Calculated properties

PBEsol predicts that the (100) surface of SrAu2Al2 [P4/nmm] (8.9 Å film) has a vacuum work function of 3.8 eV.

PBEsol+DMFT predicts that the intermetallic Rh3Sn (111) surface [Pm-3m] (4.5 Å film) has a largest long-lived d-shell local moment in the paramagnetic state of 0.148 μB, a maximum instantaneous local moment of a d shell of 1.255 μB and a quasiparticle mass enhancement of 1.243.

PBEsol predicts that the strontium platinum silicide Sr2Pt4Si3 [I-4m2] has an average DOS within approximately ±0.2 eV of the Fermi level of 0.573 states/eV per atom, a G_Hill of 43.56 GPa, a modulus of elasticity (Hill average) of 116.7 GPa, a C11 of 167.5 GPa, a C12 of 90.12 GPa and a C13 of 96.28 GPa.

r²SCAN predicts that intermetallic TiTa4Mo5 [P4/mmm] has an average DOS within approximately ±0.4 eV of the Fermi level of 0.935 states/eV per atom.

LDA gives the tantalum vanadium cadmium bromide TaVCdBr6 [Cm] (remark: doubtful: it includes the strain energy of another functional's geometry) a formation enthalpy of -1.2 eV/atom.

r²SCAN gives CuAu3Li16 [I4/m] a calculated density of 3.979 g/cm3, a nearest-neighbor distance averaged over all atoms of 2.711 Å, a lattice parameter a of 8.781 Å, a unit-cell parameter c of 8.285 Å, a mean separation ⟨d⟩ between gold and its 12 closest neighbors of 2.795 Å and a mean separation ⟨d⟩ between copper and its 12 closest neighbors of 2.805 Å.

HSE06 predicts that the Mg_Si⁰ defect in a sheet of MgSnSi2O6 (30-atom cell, from the pure elements) (remark: doubtful: it includes the strain energy of another functional's geometry) has a defect formation energy of 5.9 eV.

r2SCAN+SOC predicts that the Ga_Si defect (next to 4 C) in ordered SnSi1.5Ge1.5C [I-4m2] (1 in 15) (remark: doubtful: it includes the strain energy of another functional's geometry) has an energy of substitution of -1.0 eV.

PBEsol predicts that the (010) facet of copper nickel tin antimonide CuNi3Sn2Sb [Cm] (8.0 Å film) has a nearest-neighbor distance averaged over all atoms of 2.494 Å, a film thickness t from the outermost nuclear positions of 6.459 Å and a minimum nearest-neighbour distance of 2.414 Å.

HSE06 gives the (10-10) facet of titanium copper silicide Ti3Cu4Si2 [P-62m] (10.5 Å film) an average DOS within approximately ±0.2 eV of the Fermi level of 0.360 states/eV per atom.

SG4 gives the Sb_Sn defect (site 1 of 3) in intermetallic La2Pd3ZnSn4 [C222] (1 in 12) an average DOS within approximately ±0.4 eV of the Fermi level of 0.445 states/eV per atom.

HSE06 gives the (110) facet of niobium tungsten oxide NbWO4 [I41md] (7.3 Å film) (remark: doubtful: it includes the strain energy of another functional's geometry) a surface energy of 1.2 J/m2.

MACE-MPA-0 (machine-learned potential) gives HfZr2Ru3Ge2Si [Amm2] a Debye temperature from elastic wave velocities of 400.9 K.

r²SCAN predicts that a (101) surface slab of intermetallic Hf2Ni2Ga (about 12 Å thick (on the ordered crystal's own axes), with Pt for the outermost Ni) has a vacuum work function of 3.7 eV.

PBEsol gives the MgCd2S2Se (100) surface [Imm2] (10.4 Å film) a VBM depth below vacuum of 6.1 eV.

HSE06 gives the rhodium aluminum silicide Rh2Al2Si [P-3m1] an average DOS within approximately ±0.4 eV of the Fermi level of 0.311 states/eV per atom.

r2SCAN+D3(BJ) predicts that P substituting for S (site 1 of 7) in Hf2Zr2S7Se [P3m1] (1 in 28) has a maximum local spin moment of 0.324 μB.

LDA predicts that the intermetallic TaW3 (010) surface [Immm] (4.5 Å film) has an average DOS within approximately ±0.2 eV of the Fermi level of 1.162 states/eV per atom.

HSE06 predicts that a neutral Mg-on-Se antisite (6-fold site) in Ba3MgY3Se8 [R-3m] (30-atom cell) has an average DOS within approximately ±0.4 eV of the Fermi level of 0.286 states/eV per atom.

r2SCAN+SOC predicts that the silver tantalum sulfide AgTaS3 [Cmcm] (remark: doubtful: the average over energy may be far from the value at the Fermi level itself, and can even change the other way) has an average DOS within approximately ±0.4 eV of the Fermi level of 0.040 states/eV per atom.

r2SCAN+rVV10 gives Mn substituting for Cr in CrCuAl2 [P4/mmm] (1 in 8) an energy of substitution of -0.5 eV.

PBEsol predicts that intermetallic TaRuPd2 [P4/mmm] has an average DOS within approximately ±0.4 eV of the Fermi level of 0.656 states/eV per atom.

r2SCAN+SOC predicts that the V_Ga⁰ defect in intermetallic SrZn3Ga2 [P6/mmm] (36-atom cell) has an average DOS within approximately ±0.4 eV of the Fermi level of 0.303 states/eV per atom.

HSE06 gives the intermetallic TiNb2Mo3 (100) surface [Cmm2] (9.5 Å film) a calculated band gap of 0.0 eV.

r2SCAN+D3(BJ) predicts that a freestanding sheet of Sn2PtS4Se2 [Cm] (1 layer) has a cleaving energy of 0.3 J/m2.

r²SCAN predicts that the intermetallic Zr2PtNi2 (100) surface [P4/mbm] (10.3 Å film) has an average DOS within approximately ±0.2 eV of the Fermi level of 0.698 states/eV per atom.

LDA gives the (010) facet of gold germanide Au3Ge2 [P-1] (5.3 Å film) an average DOS within approximately ±0.2 eV of the Fermi level of 0.390 states/eV per atom.

HSE06 gives the (010) surface of TiHf2NbO8 [Cmmm] (10.2 Å film) a calculated band gap of 0.0 eV.

MACE-MPA-0 (machine-learned potential) predicts that Sc3Hf3MnTeSe [P-6] has a formation enthalpy of -0.6 eV/atom.

mBEEF gives intermetallic NiCuAg5Zn [Pmmm] (remark: doubtful: it includes the strain energy of another functional's geometry) a ΔE_mix vs. P4/mmm NiCu6Zn and P4/mmm NiAg6Zn of 32.51 meV per atom.

r²SCAN gives the (110) facet of nickel platinum fluoride Ni2PtF8 [C2/m] (10.8 Å film) (remark: not the ground state) an EA of 5.0 eV.

vdW-DF3-opt2 predicts that the (10-10) facet of hafnium niobium carbide Hf2NbC3 [P-3m1] (11.1 Å film) (remark: doubtful: it includes the strain energy of another functional's geometry) has a surface energy of 3.8 J/m2.